{"compound": "amorphous HfO2 after 2.5 per nm² O-to-2 Br replacements on the bare surface", "system": "recoil ejection of Hf from the surface, out-of-plane outward kick to Hf, recoil energy 12.24 eV, surface bonds 3 Hf-O and 4 Hf-Br, 1.62 Å below the highest atom, 1.19 nm² cell, T 0 K, one MD run", "method": "r2SCAN molecular dynamics", "remark": "may be off, as the trajectory didn't conserve energy well; a learned potential made the glass", "angle between the HfBr4 velocity and the surface normal at the moment of escape [°]": 28, "in-plane centre-of-mass kinetic energy of the HfBr4 group as it comes free [eV]": 0.20, "internal kinetic energy of HfBr4 at the moment of escape [eV]": 1.21, "substrate kinetic energy as HfBr4 escapes from the surface [eV]": 2.76, "Δr_max of the slab atoms as the ejected HfBr4 comes clear [angstrom]": 3.93}